the reaction SiHCl3* → SiCl3* + H* on Si-terminated tetragonal WSi2(112) precovered with 14.5 Si per nm², 1.24 nm² cell by RPBE//rev-vdW-DF2 (remark: not checked against measurements; an adsorbed state may be short-lived; the surface itself rearranges; the search may have missed a lower arrangement of the layer) -> reaction energy with each species adsorbed separately -1.42 eV
elementary step Ir(CH2CHCH2)(CO)3* + * → Ir(CH2CHCH)(CO)3* + H* on Ir(111) by r2SCAN+rVV10//rev-vdW-DF2 (remark: this method puts whole depositions too far uphill; a bond is so stretched that an adsorbate may be little more than its pieces; a ligand is bound by another atom than usual) -> reaction energy with each species adsorbed separately -0.03 eV
reaction MoO2Br2* + SiH3* → MoO2Br* + SiH3Br* on Mo/Si-terminated tetragonal MoSi2(110) by r2SCAN+rVV10//rev-vdW-DF2 (remark: this method puts whole depositions too far uphill) -> reaction energy with each species adsorbed separately 0.28 eV
C–O bond scission in CO* to give C* and O* on Mo(110) at a precoverage of 6.2 I/nm², 1.12 nm² cell by rev-vdW-DF2 (remark: not checked against measurements) -> reaction energy with each species adsorbed separately -1.32 eV